Calculated properties

Ta2SiGe3 (Amm2) by HSE06 hybrid DFT → theoretical bandgap 0.00 eV; vs experiment: TaGe1.5Si0.5 (alloy): band gap = 0 eV (metallic, no gap)
SrGeSe$_3$(001) (C2/m, no. 12), 4.7 Å thick by DFT (PBEsol) → theoretical bandgap 1.82 eV